Computed values

## β-Si3N4(0001) with 6.0 NH2 and 6.0 NH per nm², band of the rock of CH3 bonded to N (mixed with the antisymmetric N-C stretch of CH3 bonded to N; the lower in wavenumber of 2 such; 10 modes per cell) at the reacting site after the step N-H* + Hf(NMe2)4 → N-Hf(NMe2)3* + HNMe2, 1.5 nm² cell
DFT-PBEsol results
remark: not checked against measurements; the product may have lower forms
infrared intensity (per cell, field normal to the surface): 6.4 km/mol

## α-Al2O3(0001) (hydroxylated, bridging OH: 15.3 nm⁻²), band of the symmetric C-H stretch of CH2 bonded to two C (one mode per cell) at the reacting site after the step Ru(chd)(CO)3 → Ru(chd)(CO)2* + CO (chd = 1,3-cyclohexadiene), cell covering 1.4 square nanometres
rev-vdW-DF2 results
remark: not checked against measurements; the product may have lower forms
infrared intensity (per cell, field normal to the surface): 43 km/mol